First-principles data

* orthorhombic La3As2S in Immm, orthorhombic: r2SCAN+rVV10 real dielectric function ε_1(633 nm) 8.8, imaginary permittivity ε″ at 633 nm 4.0
* TaNi2Zn in P4/mmm: DFT (r2SCAN) real dielectric function ε_1(633 nm) -6.5, imaginary permittivity ε″ at 633 nm 20
* tetragonal TaFePt2 in P4/mmm, tetragonal: DFT (r2SCAN) real dielectric function ε_1(633 nm) 1.8, imaginary permittivity ε″ at 633 nm 28
* orthorhombic SrZn2Sb2 in Amm2, orthorhombic: r2SCAN+rVV10 real dielectric function ε_1(633 nm) 18, imaginary permittivity ε″ at 633 nm 3.8
* Ca8Rh2Au3 in Cmmm: DFT (r2SCAN) real dielectric function ε_1(633 nm) -8.2, imaginary permittivity ε″ at 633 nm 13
* orthorhombic HfBi in Cmcm, orthorhombic: DFT (r2SCAN) real dielectric function ε_1(633 nm) 7.5, imaginary permittivity ε″ at 633 nm 23
* WPd5Cu4 in P4/mmm: DFT (r2SCAN) real dielectric function ε_1(633 nm) -6.7, imaginary permittivity ε″ at 633 nm 21
* hexagonal Mg2MnNi3 in P6_3/mmc, hexagonal: DFT (r2SCAN) real dielectric function ε_1(633 nm) -6.8, imaginary permittivity ε″ at 633 nm 21